First-principles data

r2SCAN meta-GGA run on interstitial Ge near the interface of HfO2/SiO2 on Si0.75Ge0.25(001) strained to Si, 2.3 Å into the amorphous SiO2 from interface 4, the lower (001) face of Si0.75Ge0.25 against SiO2, bonded to 3 O at charge +2, bonded to 1 H + 1 O + 1 Si at charge 0 (remark: one site in one model; shallow levels aren't counted; the defect moves or rebonds away from this site) finished: stable charge state q for EF anywhere in the Si₀.₇₅Ge₀.₂₅ band gap = 0.00 e
HSE06 hybrid DFT run on O dangling bond (backed by one Si) with added F near the interface of SiO2 on Si0.75Ge0.25(001) strained to Si, 5.4 angstroms inside the SiO₂ (amorphous) from interface 1 (remark: one site in one model; shallow levels aren't counted; a lower structure may be missing; the passivant doesn't stay bonded at the defect; the defect moves or rebonds away from this site) finished: stable charge state q for EF anywhere in the Si₀.₇₅Ge₀.₂₅ band gap = -1 e